{"formula": "gas-phase reaction CoCl2(OMe2) → CoCl2 + Me2O", "xc": "PBE0-D3(BJ)", "R(Co-O_LG) in the reactant, LG = leaving group [Å]": 2.037, "total Wiberg-Mayer bond index to the leaving ligand": 0.21, "relaxed stretching force constant of the bond being broken [N/m]": 92, "Bader fragment charge of the leaving ligand before dissociation [e]": 0.07, "unrelaxed electronic dissociation energy [kJ/mol]": 107}
{"formula": "amorphous SiO2 with 4.1 OH per nm²", "case": "reaction O-H* + SiCl4 → O-SiCl3* + HCl, 1.45 nm² cell, gas at 10 Pa", "xc": "transition-state theory on rev-vdW-DF2//r²SCAN+rVV10", "remark": "this method missed its lab check on sticking probabilities; one patch of a glass that a learned potential made; the slab has a lower form", "log10 of the reverse rate constant in s⁻¹ at 250 °C": 0.0, "log10 of the reactive sticking probability at 250 °C": -10.7}
{"formula": "SiBCN glass (H atomic fraction 8%, model stoichiometry Si28B24N54C8H10)", "case": "reaction Si-N + HF → Si-F + H-N of one molecule with one Si-N bond, at one 1.83 Å bond picked for a low product, with the attacked Si bonded to 3 N and 1 C, and the leaving N to 1 B and 2 Si at angles of 97° and 127° to the bond, before the molecule comes", "xc": "r²SCAN+rVV10", "remark": "the glass is a bond-switching model", "atoms-in-molecules (AIM) charge on the Si undergoing attack [e]": 2.99, "leaving N Bader charge [e]": -2.28}
{"formula": "reaction 3 Ir(CH2CHCH2)3(g) + SiH2Cl2(g) → Ir3Si(s) + 9/2 CH3CHCH2(g) + 9/2 CH2CCH2(g) + 2 HCl(g)", "xc": "RPBE//rev-vdW-DF2", "remark": "this method missed its lab check, putting depositions too far uphill", "electronic energy of reaction [eV]": 0.16, "Gibbs reaction energy at 200 °C, all gases at 1 bar each [eV]": -6.27, "Gibbs reaction energy at 300 °C, all gases at 1 bar each [eV]": -7.50, "Gibbs reaction energy at 400 °C, all gases at 1 bar each [eV]": -8.72}
{"formula": "clean GaAs(110)", "case": "reaction Mg (adatom) + Ga (top layer) → Mg (top layer) + Ga (adatom) (an adatom's exchange into the top layer), 1.35 nm² cell", "xc": "r²SCAN+rVV10", "remark": "not checked against measurements", "E_a [eV]": 1.17, "reverse barrier [eV]": 0.93}
{"formula": "2H-MoSe2", "sg": "P63/mmc", "case": "Re on Mo's site", "xc": "r²SCAN+rVV10 with HSE06 band edges", "highest stable charge state [e]": 1}
{"formula": "AlH(N(CH3)2) adsorbed on Al/Sc-terminated Al3Sc(111)", "xc": "rev-vdW-DF2", "remark": "this method missed its lab check", "energy of formation from Al(s), CH4(g), NH3(g) and H2(g) [eV]": 0.62}
{"formula": "As–Hf pair (neutral atoms, isolated)", "case": "b = 0 trajectory on the lowest electronic state found, as a function of relative translational energy", "xc": "scalar-relativistic PBE0", "remark": "not checked against measurements; lacks spin-orbit coupling, which matters here", "closest-approach distance at 1 eV [Å]": 1.837, "closest-approach distance at 3 eV [Å]": 1.769, "closest-approach distance at 10 eV [Å]": 1.620, "closest-approach distance at 30 eV [Å]": 1.406, "closest-approach distance at 100 eV [Å]": 1.133}
{"formula": "Rb2Au3", "sg": "Immm", "case": "r2SCAN structure, axes a < b < c", "xc": "PBEsol", "specific Sharvin conductance, (001) plane [×10¹⁵ S/m²]": 0.109, "specific Sharvin conductance, (100) plane [×10¹⁵ S/m²]": 0.265, "specific Sharvin conductance, (010) plane [×10¹⁵ S/m²]": 0.274, "specific Sharvin conductance, (110) plane [×10¹⁵ S/m²]": 0.312, "specific Sharvin conductance, (101) plane [×10¹⁵ S/m²]": 0.255, "specific Sharvin conductance, (011) plane [×10¹⁵ S/m²]": 0.258}
{"formula": "amorphous HfO2 on amorphous InGa3Zn2O8", "case": "Hf atom (bonded to 6 O at 2.02 to 2.29 Å; 2.2 Å from the defect's centre; 5.0 Å into the amorphous HfO2 from the interface) at an O vacancy (charge +2; 5.8 Å into the amorphous HfO2 from the interface) in a stack", "xc": "HSE06", "remark": "one small model of the interface", "q_IAO(Hf) in the ground state [e]": 1.54}
{"formula": "amorphous InGaZnO4 of low density (5.53 g/cm³)", "case": "O atom (neighbours Ga at 1.91 Å (which has 4 O), Zn at 1.98 Å (4 O), Zn at 2.06 Å (4 O), In at 2.27 Å (5 O); 2.33 Å from the defect) at an O vacancy (charge +2; the missing O was bonded to 1 Ga and 2 Zn; nearest metals Zn at 2.2 Å, Ga at 2.3 Å, Zn at 2.5 Å, Zn at 3.1 Å and Ga at 3.7 Å)", "xc": "LAK with a full core hole on r²SCAN geometries", "remark": "such values missed their lab check; a learned potential made the glass", "ΔE_onset (O K-edge XAS, relative to the same atom without the defect) [eV]": 0.29, "centre-of-gravity shift of the O K-edge absorption spectrum with respect to the same atom in the defect-free cell [eV]": -0.24}
{"formula": "gas-phase ion-pair formation e⁻ + GaHEt → GaH⁻ + C2H5⁺ + e⁻", "xc": "CCSD(T)//ωB97X-D3(BJ)", "remark": "not checked against measurements", "thermochemical threshold E_th(0 K) [eV]": 9.22}
{"formula": "a single In adatom on bare monoclinic HfO2(-111)", "case": "unreacted with the surface", "xc": "rev-vdW-DF2", "remark": "the same calculation in r2SCAN+rVV10 missed its lab check", "single-atom adsorption strength relative to the gas-phase atom (higher = more strongly bound) [eV]": 1.32}
{"formula": "the reaction CHCCCH* → 2 CHC* on Si-terminated IrSi(011) (axes b < a < c)", "xc": "RPBE//rev-vdW-DF2", "remark": "the barrier may be too low, as DFT didn't follow the whole path", "activation energy from the adsorbed reactant [eV]": 1.69, "transition-state energy referenced to the vapor-phase reactant [eV]": -0.31}
{"formula": "the hcp Ru(0001) / 4 atomic planes of rock-salt TiN(001) / hcp Ru(0001) junction", "case": "listed from the bottom up, matched at 16:11:16 surface cells, strained by up to 2.1%, each crystal's close-packed rows turned from the last one's by 4° then 4°", "xc": "PBEsol", "remark": "the same calculation in r2SCAN missed its lab check; an idealized interface", "work of adhesion W_ad of the interface between TiN and the top Ru layer [J/m²]": 2.27}
{"formula": "cyclo[CH(O)CH2CH2CHCHCH]* + O* → cyclo[CH(O)CH2CHCHCHCH]* + OH* on Ru(10-15)", "xc": "r²SCAN+rVV10//rev-vdW-DF2", "remark": "the same calculation in rev-vdW-DF2 missed its lab check", "barrier height from the separately adsorbed reactants [eV]": 1.51}
{"formula": "2×1-reconstructed (100) face of silicon with each row consisting of identically oriented NH2–Si–Si–H dimers", "case": "loss peak (mostly the Si-H stretch of SiH bonded to three Si) in the infrared difference spectrum (after less before, reacting groups only, field normal to the surface, 20 cm-1 line width) of the step N-H* + MoO2Cl2 → N-MoO2Cl* + HCl, cell area 1.2 nm²", "xc": "r²SCAN+rVV10", "remark": "the product may have lower forms", "harmonic vibrational frequency [cm^-1]": 2125}
{"formula": "cubic W (wolfram)", "sg": "Pm-3n", "case": "Cu diffusing by the vacancy mechanism, substitutional on the W site, paired with V_W", "xc": "RPBE on r²SCAN geometries", "remark": "not checked against measurements", "E_m (3D) [eV]": 2.87, "maximum saddle-point energy of the dopant-moving jumps, with the lowest dopant–vacancy pair as zero [eV]": 2.38, "binding energy of the solute–vacancy pair (positive values mean binding) [eV]": 0.17}
{"formula": "gaseous Ag(OH)", "xc": "ωB97M-V//PBE0-D3(BJ)", "electronic ground-state spin multiplicity": 1}
{"formula": "thermal ALD of RhSi on Si-terminated MnP-type RhSi(011) (b < a < c) using [RhCl(CO)2]2 followed by Si3H8", "case": "doses: 10 Pa for 2 s then 100 Pa for 10 s, with 5 s purges", "xc": "a mean-field microkinetic model on r²SCAN+rVV10//rev-vdW-DF2 (worse than guessing on published processes)", "remark": "this model missed its lab check; growth from the precursor alone may be false; the model has no sink for the precursor's carbon, so any that stays limits growth; some by-products' volatility is assumed; saturation is unsure, as dense layers rebuild the surface; a dose's limit may be the assumed depth at some temperatures", "lower bound of the atomic layer deposition temperature window, scanned over 50–400 °C [°C]": 250}
{"formula": "tetragonal WSi2 (tungsten silicide)", "sg": "I4/mmm", "case": "unsupported (101) film with a thickness of 0.59 nm, made, slab of 6 atomic planes cleaved to leave Si 0.99 Å above the underlying W plane on each face, conduction along [1-1-1] at 300 K", "xc": "r2SCAN", "remark": "not checked against measurements", "ballistic conductance per width G/W at -0.2 eV relative to the Fermi level [G₀/nm]": 5.31, "ballistic conductance per width G/W at -0.1 eV relative to the Fermi level [G₀/nm]": 5.55, "ballistic conductance per width G/W at +0.1 eV relative to the Fermi level [G₀/nm]": 5.21, "ballistic conductance per width G/W at +0.2 eV relative to the Fermi level [G₀/nm]": 4.22}
{"formula": "a-In-Ga-O (cation ratio In:Ga = 2:1)", "case": "Ga atom (bonded to 4 O; 3.48 Å from the defect) at interstitial H (charge -1; as H on metal; nearest metals In at 1.8 Å, In at 2.2 Å, Ga at 2.3 Å, In at 2.6 Å and Ga at 3.5 Å)", "xc": "LAK on r²SCAN geometries", "remark": "such values missed their lab check; a learned potential made the glass; usually not the lowest form at this charge", "⁷¹Ga quadrupole coupling C_Q (eQV_zz/h) [MHz]": 16.6}
{"formula": "amorphous Al2O3 with 7.2 OH/nm²", "case": "reaction O-H* + MoCl5 → O-MoCl4* + HCl at a full inhibitor layer of benzotriazole (bound by benzotriazole + OH* → C6H4N3* + H2O; 3.6 per nm²), in-plane cell area 1.11 nm², pressure of the gas 10 Pa", "xc": "transition-state theory on optB88-vdW//r²SCAN+rVV10", "remark": "not checked against measurements; a structure isn't fully relaxed; from a constrained structure, not a true saddle; one patch of a glass that a learned potential made; the final products' energy is unknown; the slab has a lower form; with estimated vibrations", "log10 of the site-normalized net reaction rate in s⁻¹ at 250 °C, with competing channels neglected": -33.5, "log10 of the site-normalized net reaction rate in s⁻¹ at 400 °C, with competing channels neglected": -26.6, "log10 of the site-normalized net reaction rate in s⁻¹ at 550 °C, with competing channels neglected": -22.1}
{"formula": "Y in place of Zr paired with a vacancy of O at the 180° domain wall on (010) in polar orthorhombic (Pca21) ZrO2", "case": "with the tetragonal pattern reversed and the polar layers in register, which is locally Pbca, charge +1, defect at (0, 0, 0) and (-0.25, -0.25, -0.25) of the non-polar parent's cell, 3-fold O site, one defect per 54 Å² of wall", "xc": "LDA on r²SCAN+rVV10 geometries", "remark": "not checked against measurements; uncorrected for its images' field, which can attract the wall", "defect binding energy at the domain wall, where positive values favor binding [eV]": -0.011, "defect energy offset between the two domains, magnitude [eV]": 0.730}